DFT results

Crystal & Symmetry & System & Method & Remark & Result \\
\hline
CoNi$_2$ & #71 & - & r2SCAN meta-GGA & - & shear modulus G 102 GPa; modulus of elasticity in tension 266 GPa \\
Li$_2$PbS$_4$Si & #121 & - & perturbation theory (r²SCAN) & - & high-frequency dielectric constant used as input to AMSET 6.4 \\
MgCdZn2S4 & I-42m & - & r2SCAN meta-GGA & - & cell volume per atom 21.7 Å^3/atom \\
Sc2TeS2 & Immm & - & r2SCAN meta-GGA & - & κ$_{lat}$ along the a axis at 300 K from the phonon Boltzmann equation in r2SCAN 6.48 W m-1 K-1; r2SCAN lattice thermal conductivity κ$_L$ in the b direction at 300 K from the phonon Boltzmann equation 7.56 W m-1 K-1; κ$_L$ along c at 300 K (r2SCAN-BTE) 4.41 W m-1 K-1; cutoff MFP giving half of the total lattice thermal conductivity at 300 K by the BTE with the r2SCAN meta-GGA 23.2 nm; isotopically pure average lattice thermal conductivity at 300 K (r2SCAN, BTE) 6.22 W m-1 K-1; four-phonon (4ph) share of scattering among the phonons responsible for heat transport at 300 K from the Peierls–Boltzmann equation in r2SCAN 15.1 % \\
GeHTi$_2$ & #140 & - & r2SCAN meta-GGA & - & twice the first moment of the Eliashberg function α²F(ω) 448 meV²; ω$_{log}$ (r2SCAN, with any SOC correction) 25.4 meV \\
HI$_2$Tb & #160 & - & r2SCAN meta-GGA & 4f moments left out & net magnetic moment μ 0.00 μ_B/atom \\
LaNa$_3$O$_3$ & #162 & - & HSE06 hybrid DFT & - & cell volume per atom 15.7 Å^3/atom \\
Sm2Be2GeO7 & P-421m & - & r²SCAN+rVV10 & - & enthalpy of formation -3.17 eV/atom \\
KLaNaNbO$_5$ & #129 & - & r2SCAN meta-GGA & - & enthalpy of formation -2.93 eV/atom \\
B$_2$Ta$_3$ & #127 & - & r2SCAN meta-GGA & - & enthalpy of formation -0.74 eV/atom \\
Cs$_3$Bi (tricesium bismuthide) & #225 & - & evGW0 from r²SCAN & - & evGW0 direct band gap 1.84 eV \\
LaSnO & P4/nmm & (101) surface & r2SCAN meta-GGA & - & surface formation energy 0.67 J/m^2 \\
CrO$_6$Sr$_2$Ta & #225 & - & r²SCAN+U & - & net magnetic moment μ 0.00 μ_B/atom \\
Ba$_2$In$_2$Se$_5$ & #61 & temperature: 300 & Boltzmann equation in PBEsol & - & phonon ⟨Γ/ω⟩ at 300 K (PBEsol, BTE) 2.22 %; coherence fraction κ$_C$/κ$_L$ at 300 K (PBEsol, BTE) 27.95 % \\
ordered Hg$_{0.5}$Cd$_{0.5}$S & #33 & - & HSE06 hybrid DFT & - & calculated bandgap energy 1.29 eV \\
Ba$_8$O$_{24}$Ta$_7$ & #156 & - & r2SCAN meta-GGA & - & density ρ 8.10 g/cm³; decomposition energy ΔE$_d$ (compound minus competing phases) 46 meV/atom; atomisation energy per atom 6.81 eV/atom; N(E$_F$) 0.12 per eV per atom \\
Bi$_4$GeTe$_7$ & #164 & - & perturbation theory (r²SCAN) & - & high-frequency dielectric constant used as input to AMSET 27.2 \\
BaCu$_2$O$_2$ & #141 & - & PBE0 & - & calculated bandgap energy 3.32 eV \\
CuPN2 & I-42d & - & r²SCAN with independent particles and HSE06's gap, where absorption reaches 1 per μm & by direct transitions alone, 0.55 eV above the indirect gap & threshold energy hν for an absorption coefficient of 1 per micron 3.89 eV \\
tetragonal LiAlSnSe4 & I-4 & temperature: 300, mass of: Li, mass: 107.9 & Boltzmann equation in r²SCAN+rVV10, with Li's mass set to 107.9 & - & κ$_l$,avg (300 K, BTE, r2SCAN, mass of one element modified) 2.85 W m-1 K-1; largest principal value of the r2SCAN BTE lattice thermal conductivity tensor at 300 K with the mass of one element artificially altered 3.59 W m-1 K-1; minimum over directions of the lattice thermal conductivity κ$_l$ at 300 K from r2SCAN Boltzmann transport with mass substitution on one element 2.48 W m-1 K-1; ratio of κ$_{ph}$ along the most conductive direction to that along the least conductive at 300 K with one element assigned a different mass (Boltzmann transport, r²SCAN meta-GGA) 1.45; direction-averaged κ$_L$ at 300 K without isotope scattering (r2SCAN phonon BTE, modified atomic mass for one element) 2.91 W m-1 K-1; mean phonon Γ/ω at 300 K (r2SCAN BTE, atomic mass of one species altered) 1.71 % \\
Cu$_4$KSe$_3$ & #123 & - & DFT (PBEsol) & - & density ρ 5.87 g/cm³; decomposition energy ΔE$_d$ (compound minus competing phases) 19 meV/atom; N(E$_F$) 0.35 per eV per atom \\
Sc2In3 & P4/m & - & r2SCAN meta-GGA & - & cell volume per atom 22.6 Å^3/atom \\
K2La2Ti3O10 & I4/mmm & - & r2SCAN meta-GGA & - & density ρ 4.89 g/cm³; decomposition energy ΔE$_d$ (compound minus competing phases) -5 meV/atom; atomisation energy per atom 6.38 eV/atom \\
Ca$_2$Ga$_3$Ge (0 0 1) surface & #25 & - & r2SCAN meta-GGA & - & surface formation energy 0.88 J/m^2 \\
F$_5$NaORb$_2$V & #107 & - & r²SCAN+U & - & cell volume per atom 14.9 Å^3/atom \\
Tl2Cu2ZrTe4 & C222 & - & strained cells' levels (r²SCAN, without spin-orbit coupling) & - & electron deformation potential 1.6 eV \\
Cs$_2$O$_2$Pb & #2 & - & r²SCANh & - & calculated bandgap energy 2.71 eV \\
MgCdSeS & Pna21 & temperature: 600, bands: hse06, carriers: electrons, doping: 19 & strained cells' stresses (r²SCAN) & - & longitudinal elastic modulus (AMSET input) 78 GPa \\
Ag2ZrF7 & C2/c & - & HSE06 hybrid DFT & - & calculated smallest direct gap 0.92 eV \\
chalcopyrite silver aluminum ditelluride & - & - & r²SCAN+rVV10 & - & density ρ 5.35 g/cm³; decomposition energy ΔE$_d$ (compound minus competing phases) -35 meV/atom; atomisation energy per atom 3.36 eV/atom \\
TeZr$_7$ & #225 & - & the Boltzmann equation for a metal (on r²SCAN's electron-phonon coupling, with PBEsol's spin-orbit correction) & - & electron λ$_{mfp}$ (300 K, r2SCAN, any SOC correction applied) 2.4 nm; resistivity due to phonon scattering at 300 K, calculated with the r2SCAN functional and any correction for spin-orbit interaction 45.58 μΩ-cm; line resistivity at 8 nm linewidth and 300 K (square cross-section, r2SCAN with any spin-orbit coupling correction) 57.3 μΩ-cm; electron Drude lifetime τ$_D$ at T = 300 K from r2SCAN, with spin–orbit correction if any 4.7 fs; resistivity anisotropy ρ$_{max}$/ρ$_{min}$ (r2SCAN, with any spin-orbit correction) 1.00; r2SCAN electron-phonon resistivity at 300 K in the lowest-resistivity direction, including any SOC correction 45.58 μΩ-cm \\
InAlN2 & Pna21 & - & r²SCAN+rVV10 & - & enthalpy of formation -0.90 eV/atom \\